DFT results

r2SCAN predicts that Mn₆Au₂Sn in Cmcm has a theoretical density of 9.60 g/cm3, an energy relative to competing phases of 59 meV/atom, an atomization energy per atom of 3.47 eV atom⁻¹ and a total density of states (TDOS) at E_F of 0.41 per eV per atom. PBE gives YPt₂Sn in P6₃/mmc a theoretical density of 12.07 g/cm3, an energy relative to competing phases of -30 meV/atom, an atomization energy per atom of 5.61 eV atom⁻¹ and a total density of states (TDOS) at E_F of 0.48 per eV per atom. r2SCAN gives LuNi₄C in P6/mmm a theoretical density of 10.00 g/cm3, an energy relative to competing phases of 37 meV/atom, an atomization energy per atom of 5.36 eV atom⁻¹ and a total density of states (TDOS) at E_F of 0.72 per eV per atom. Experiment gives WO3 (P21/c) a cohesive energy of 2439.8 kJ/mol (standard enthalpy of atomisation at 298 K). Experiment gives WO3 (monoclinic, P21/c) a density of 7.2 g/cm³. PBE gives hexagonal tungsten trioxide in P6/mmm a theoretical density of 6.29 g/cm3 and an atomization energy per atom of 6.57 eV atom⁻¹.